{"formula": "As1 Au1 Ba2", "sg": "Fm-3m, cubic", "xc": "r2SCAN and r2SCAN+rVV10", "wavenumber of the highest-lying longitudinal polar phonon [cm⁻¹]": 148}
{"formula": "Ca1 F6 Ni1 Zn1", "sg": "P4_2nm, tetragonal", "xc": "r2SCAN+U and HSE06", "wavenumber of the highest-lying longitudinal polar phonon [cm⁻¹]": 528}
{"formula": "alpha-trimagnesium dibismuthide", "sg": "P-3m1, trigonal", "xc": "r2SCAN and r2SCAN+rVV10", "wavenumber of the highest-lying longitudinal polar phonon [cm⁻¹]": 243}
{"formula": "Ca4 N2 S1", "sg": "Cmcm, orthorhombic", "xc": "DFT-r2SCAN", "wavenumber of the highest-lying longitudinal polar phonon [cm⁻¹]": 538}
{"formula": "O6 Sb2 U1", "sg": "C2/m, monoclinic", "xc": "r2SCAN and r2SCAN+rVV10", "wavenumber of the highest-lying longitudinal polar phonon [cm⁻¹]": 901}
{"formula": "Ba2 O3 Sr1", "sg": "Fddd, orthorhombic", "xc": "DFT-r2SCAN", "wavenumber of the highest-lying longitudinal polar phonon [cm⁻¹]": 437}
{"formula": "HfP2O6F2", "sg": "P-3m1", "xc": "r2SCAN and r2SCAN+rVV10", "wavenumber of the highest-lying longitudinal polar phonon [cm⁻¹]": 1298}
{"formula": "Mg1 O6 Rh1 Y2", "sg": "P2_1/c, monoclinic", "xc": "PBEsol+U", "wavenumber of the highest-lying longitudinal polar phonon [cm⁻¹]": 663}
{"formula": "kukharenkoite-(La) (Ba2La(CO3)3F)", "xc": "DFT-r2SCAN", "wavenumber of the highest-lying longitudinal polar phonon [cm⁻¹]": 1552}
{"formula": "Al1 Cr3 Mn2 S8", "sg": "R-3m, rhombohedral", "xc": "r2SCAN and HSE06", "wavenumber of the highest-lying longitudinal polar phonon [cm⁻¹]": 409}
{"formula": "C1 F1 K1 O3 Zn1", "sg": "P-6c2, hexagonal", "xc": "DFT-r2SCAN", "wavenumber of the highest-lying longitudinal polar phonon [cm⁻¹]": 1553}
{"formula": "rubidium trichloromanganate", "sg": "Pm-3m, cubic", "xc": "r2SCAN+U and HSE06", "wavenumber of the highest-lying longitudinal polar phonon [cm⁻¹]": 288}